Computed values

crystal & space group & case & functional & remark & result \\
\hline
Au$_2$Ag$_3$Pd$_3$In$_2$ & Pm & Pm order with 58% unlike pairs & WC & doubtful: it includes the strain energy of another functional's geometry & total energy minus that of the Pm configuration in which 67% of pairs are unlike 5.837 meV/atom \\
TiRu3Al6 & Amm2 & at 20 GPa & MS2 & - & density of states within about 0.2 eV of the Fermi energy 0.335 states/eV per atom \\
MgZnSe$_2$ & P6$_3$mc & - & MACE-MPA-0+D3(BJ) (machine-learned potential) & - & lowest optical-branch frequency at the BZ center (negative for an imaginary mode) 33.26 cm-1 \\
YAl$_3$O$_6$ & C2/m & - & vdW-DF-cx & doubtful & hole effective mass (harmonic mean over directions) 1.742 m0 \\
Mg$_3$CdZn$_2$Se$_6$ & P3m1 & +2.25% shear strain between [1-100] and [0001] & MACE-MPA-0 (machine-learned potential) & - & E$_{strain}$ 0.634 meV/atom; shear stress 0.339 GPa \\
Pt$_3$Zn$_3$Ga$_2$ & Pm & - & PET-OMat-S (machine-learned potential) & - & lowest optical-branch frequency at the BZ center (negative for an imaginary mode) 45.59 cm-1 \\
KLaWO$_4$ & I4mm & - & DFT (PBE) & - & density of states within about 0.2 eV of the Fermi energy 0.409 states/eV per atom \\
Hf$_2$Zr$_3$O$_{10}$ & R-3m & - & MACE-MPA-0 (machine-learned potential) & - & volume per atom 11.2 A^3/atom \\
TaNiAl$_2$ & I-4m2 & -1.5% uniaxial strain along [001] & optB86b-vdW & - & density of states within about 0.2 eV of the Fermi energy 0.771 states/eV per atom; Fermi-surface average of v$_F$ 3.194 10⁵ m/s; E$_{strain}$ 1.536 meV/atom; tension-positive uniaxial stress -2.023 GPa \\
MoWS$_4$ & P-6m2 & -2% biaxial strain in the (0001) plane & optB88-vdW & without LO-TO splitting & highest-frequency Γ mode without LO–TO splitting 460 cm-1 \\
InGaMgO4 & R3m & - & PET-OMat-S (machine-learned potential) & - & volume per atom 12.1 A^3/atom \\
Ni$_4$GeSi$_3$ & R3 & +0.5% biaxial strain in the (0001) plane & DFT (PBEsol) & - & cell length a 6.395 Å; c 7.856 Å; mass density 7.012 g/cm³; average distance from each atom to its closest neighbor 2.363 Å; shortest bond length from Ni to its first coordination sphere 2.348 Å; longest Ni bond length in the first coordination shell 2.845 Å \\